Computed values

crystal; system; method; remark; result
pristine Ru(0001); "reaction [C4H9S]* + TiI4 → I* + [C4H9S]TiI3 at a full inhibitor layer of butanethiol (bound by BuSH → C4H9S* + ½ H2; 5.7 per nm²), less one molecule per cell,, 1.57 nm² supercell"; rev-vdW-DF2//r²SCAN+rVV10; "not checked against measurements; from a constrained structure, not a true saddle; the products lie above the transition state; the top may be a constrained point on the way into the layer"; ΔETS (vs. separated reactants) 0.25 eV
a-HfO2 slab with 6.7 surface OH per nm²; "reaction O-H* + LaCp3 → O-La(C5H5)2* + CpH (LaCp3 = tris(cyclopentadienyl)lanthanum) at a full inhibitor layer of (dimethylamino)trimethylsilane (bound by SiMe3(NMe2) + H* → SiC3H9* + C2H7N; 2.5 per nm²), 1.19 nm² supercell"; optB88-vdW//r²SCAN+rVV10; "not checked against measurements; one patch of a glass that a learned potential made"; "ΔETS (vs. separated reactants) 0.74 eV; activation energy Ea referenced to the adsorbed state 2.11 eV; shift of the transition-state energy by the inhibitor, inhibited less uninhibited surface, each at its best site 2.05 eV; ΔEr for forming the adsorbed products from the non-interacting reactants 0.29 eV; ΔEr for non-interacting reactants going to non-interacting products -0.41 eV"
pristine W(110); "reaction C3H7O* + H2 → iPrOH + H* at a full inhibitor layer of isopropanol (bound by iPrOH → C3H7O* + ½ H2; 4.0 per nm²), 1.48 nm² supercell"; RPBE//r²SCAN+rVV10; "r2SCAN+rVV10 missed its lab check on layers' densities and losses; a barrierless path may exist; a higher saddle may lie on the way"; "ΔETS (vs. separated reactants) 0.54 eV; highest barrier measured from an on-path minimum 1.48 eV"
bare Cu(111); "reaction Ru(EtCp)2 → C14H17Ru* + H* (by C-H scission; Ru(EtCp)2 = bis(ethylcyclopentadienyl)ruthenium) at a full inhibitor layer of thiophene (bound by thiophene → C4H3S* + ½ H2; 4.7 per nm²), less one molecule per cell,, 1.48 nm² cell"; rev-vdW-DF2//r²SCAN+rVV10; not checked against measurements; "ΔETS (vs. separated reactants) 1.16 eV; activation energy Ea referenced to the adsorbed state 1.98 eV; shift of the transition-state energy by the inhibitor, inhibited less uninhibited surface, each at its best site 0.82 eV; ΔEr for forming the adsorbed products from the non-interacting reactants 0.44 eV"
bare (100) face of TiN; "reaction Ru(EtCp)(NC4H4) → C11H12NRu* + H* (by C-H scission, on the surface's metal atoms; Ru(EtCp)(NC4H4) = (ethylcyclopentadienyl)(pyrrolyl)ruthenium), 1.16 nm² supercell"; rev-vdW-DF2//r²SCAN+rVV10; "r2SCAN+rVV10 missed its lab check on barriers; a structure isn't fully relaxed"; "ΔETS (vs. separated reactants) -0.28 eV; highest barrier measured from an on-path minimum 2.04 eV"